formula & space group & system & theory & result \\
\hline
hexagonal CoNi$_5$ & P$\bar{6}$2m & double counting: fixed, kelvin: 600 & PBEsol+DMFT at 600 K with a fixed double counting, paramagnetic & E$_g$ (DMFT, paramagnetic) 0.0 eV; mass enhancement m*/m from DFT+DMFT 2.3; coefficient of the T-linear electronic heat capacity per formula unit in DMFT 136.1 mJ/(mol K²); DMFT long-time local moment along one axis in the paramagnetic state, maximum over sites 1.3 Bohr magnetons; max. local √⟨m_z²⟩ (DMFT) 1.77 Bohr magnetons \\
monoclinic Hf$_2$CrFeGe$_2$ & P2$_1$/m & double counting: fixed, kelvin: 600 & PBEsol+DMFT at 600 K with a fixed double counting, paramagnetic & E$_g$ (DMFT, paramagnetic) 0.0 eV; long-time local moment from DMFT 1.6 Bohr magnetons; instantaneous local moment (DFT+DMFT) 2.62 Bohr magnetons \\
NaTi2Se3 & P-3m1 & double counting: fixed, kelvin: 600 & PBEsol+DMFT at 600 K with a fixed double counting, paramagnetic & E$_g$ (DMFT, paramagnetic) 0.0 eV; mass enhancement m*/m from DFT+DMFT 2.0; coefficient of the T-linear electronic heat capacity per formula unit in DMFT 36.3 mJ/(mol K²); DMFT long-time local moment along one axis in the paramagnetic state, maximum over sites 0.8 Bohr magnetons; max. local √⟨m_z²⟩ (DMFT) 1.72 Bohr magnetons \\
trigonal MnAs$_2$O$_6$ & P$\bar{3}$1m & double counting: following, kelvin: 600 & PBEsol+DMFT at 600 K with no U on the anions, paramagnetic & E$_g$ (DMFT, paramagnetic) 2.2 eV; DMFT long-time local moment along one axis in the paramagnetic state, maximum over sites 4.8 Bohr magnetons; max. local √⟨m_z²⟩ (DMFT) 4.85 Bohr magnetons \\
hexagonal CsNi$_3$Se$_4$ & P6/mmm & double counting: fixed, kelvin: 600 & PBEsol+DMFT at 600 K with a fixed double counting, paramagnetic & E$_g$ (DMFT, paramagnetic) 0.0 eV; mass enhancement m*/m from DFT+DMFT 1.3; coefficient of the T-linear electronic heat capacity per formula unit in DMFT 14.6 mJ/(mol K²); DMFT long-time local moment along one axis in the paramagnetic state, maximum over sites 0.2 Bohr magnetons; max. local √⟨m_z²⟩ (DMFT) 1.00 Bohr magnetons \\